Calculated properties

Task: estimate the r2SCAN+rVV10 result for one Sn atom on suspended graphene with a hexa-vacancy comprising one hexagonal ring (relaxed adsorption geometry).
Answer: Bader charge of Sn 1.09 e, Hirshfeld moment of Sn 0.00 μB, net spin moment 0 μB and shortest Sn-C distance 2.21 Å

Q: What does PBE0-D3(BJ) give for the gas-phase reaction Zn(C2H5)(dmap) → ZnH(C2H5) + CH3N(CH3)CH2C(CH3)O (dmap: 1-dimethylamino-2-propoxide) (remark: not checked against measurements)?
A: The reaction enthalpy at 298 K is 150.9 kJ/mol and the reaction entropy at 298 K and 1 bar is 196 J/(mol K).